DFT results

Calculations on a neutral Sb atom on Si's site in H-terminated Si(001)-(2×1) under −3.0% biaxial strain (simulation box cross-sectional area: 2.22 nm2) with r2SCAN+rVV10 (remark: a state is metallic, and so sensitive to the k-mesh) yield a Hirshfeld charge of the Sb atom (in the top atomic layer) of 0.23 e, a Hirshfeld charge of the Sb atom (in the second atomic layer) of 0.13 e, a Hirshfeld charge of the Sb atom (in the third atomic layer (between the dimer rows)) of 0.15 e, a Hirshfeld charge of the Sb atom (in the third atomic layer (under a dimer row)) of 0.15 e, a Hirshfeld charge of the Sb atom (in the fourth atomic layer (between the dimer rows)) of 0.15 e and a Hirshfeld charge of the Sb atom (in the fourth atomic layer (under a dimer row)) of 0.14 e.